NaHClBr in Cm, +0.75% biaxial strain in the (100) plane by DFT-PBEsol -> lowest zone-centre optic mode frequency (negative when imaginary) 72.02 1/cm, relative permittivity εr (electronic contribution, averaged over directions) 2.578, orientationally averaged refractive index in the long-wavelength limit 1.605
trigonal SrOs2O6 in P-31m, No. 162 by DFT (r2SCAN) (remark: doubtful) -> ΔHf -1.6 eV/atom
InGa5B2Sb8 in R3m by HISS+SOC -> average volume per atom 26 Å3/atom
trigonal ZrMn2O6 in P-31m, No. 162 by PBEsol+U (remark: not the ground state) -> highest spin magnetic moment among all atomic sites 3.014 μ_B
CaLa2Ga3 in P4/mmm, +2.4% uniaxial strain along [001], other dimensions held by DFT-PBEsol (remark: without LO-TO splitting) -> highest Γ-point phonon frequency 169 1/cm
RuPt3 in Pm-3m by DFT (r2SCAN) -> lowest zone-centre optic mode frequency (negative when imaginary) 126.4 1/cm, electron-phonon coupling constant λ 0.494, electronic mean free path ℓ at 300 K 4.597 nm
BaMg2Sb2 in P-3m1 by PET-OMat-S+D3(BJ) (machine-learned potential) -> directionally averaged lattice thermal conductivity κL at 300 K 6.021 W m⁻¹ K⁻¹, in-plane (⊥ c) lattice thermal conductivity at 300 K 5.965 W m⁻¹ K⁻¹, c-axis phonon thermal conductivity κph at T = 300 K 6.134 W m⁻¹ K⁻¹, mean κ_lat of the monoisotopic crystal at T = 300 K 6.118 W m⁻¹ K⁻¹
rhombohedral Zr2PdN in R3m, No. 160 by r²SCAN+rVV10 -> computed electronic band gap 0.0 eV